Crystal & Symmetry & Theory & Formation energy from the elements [eV per atom] \\
\hline
ZnPtK$_2$ & P$\bar{3}$m1 & r2SCAN+rVV10 & -0.11 \\